transition-state theory on r2SCAN+rVV10 predicts that the reaction O-[C8H11O2Si]* + Ru(EtCp)2 → O-Ru(EtCp)* + [C8H11O2Si]EtCp (Ru(EtCp)2 = bis(ethylcyclopentadienyl)ruthenium) at a full inhibitor layer of trimethoxy(phenyl)silane (bound by SiPh(OMe)3 + H* → SiC8H11O2* + CH4O; 2.1 per nm²), less one molecule per cell, on amorphous SiO2 with 4.1 OH per nm² (1.45 nm² cell, gas at 10 Pa) (remark: not checked against measurements; a higher saddle may lie on the way; from a constrained structure, not a true saddle; one patch of a glass that a learned potential made; the reference layer relaxed to a lower form; the slab has a lower form; with estimated vibrations) has a log10 of the net rate per site in s⁻¹, ignoring competing reactions (150 °C) of -46.4, a log10 of the net rate per site in s⁻¹, ignoring competing reactions (250 °C) of -37.9 and a log10 of the net rate per site in s⁻¹, ignoring competing reactions (350 °C) of -32.0.